Simulation summary

HISS gives substitutional F at the O site in amorphous InGaZnO4 (average over sites) (remark: a learned potential made the glass; not checked against measurements; a lower hop is often missed; one hop doesn't show how mobile it is; the sites that gave a value needn't be typical) a lowest single-jump migration energy of F (charge +1) of 1.91 eV.